As2Li2Mg3S in P4/mmm, no. 123, neutral As monovacancy, 32-atom host supercell | RPBE | density of states within about 0.4 eV of the Fermi level: 0.158 states/eV per atom
epsilon-tantalum(III) nitride in P-62m, no. 189, neutral Ta monovacancy (6-fold site), 36-atom host supercell | r²SCAN+rVV10 | density of states within about 0.4 eV of the Fermi level: 0.185 states/eV per atom
RuCoAl2 in Fm-3m, Cu substituting for Ru, 1 in 8 | DFT-r2SCAN | density of states within about 0.4 eV of the Fermi level: 0.334 states/eV per atom
BaFe2Al9 in P6/mmm, neutral Al interstitial, 24-atom cell | DFT-r2SCAN | density of states within about 0.4 eV of the Fermi level: 0.420 states/eV per atom
niobium(IV) selenide (NbSe2), P-on-Se substitution in a sheet, 4.17% P-doped, at an in-plane biaxial strain of +0.5% | DFT (LDA) | density of states within about 0.4 eV of the Fermi level: 0.595 states/eV per atom
Ga2NP in R3m, no. 160, Ge-on-P substitution, 1 in every 7 substituted | DFT-PBE | density of states within about 0.4 eV of the Fermi level: 0.139 states/eV per atom
HfZrTi2Si8 in C2, As substituting for Si (site 4 of 6), 1 in 24 | DFT-PBE | density of states within about 0.4 eV of the Fermi level: 0.313 states/eV per atom
cubic Laves phase V2Zr | DFT-r2SCAN | density of states within about 0.4 eV of the Fermi level: 1.967 states/eV per atom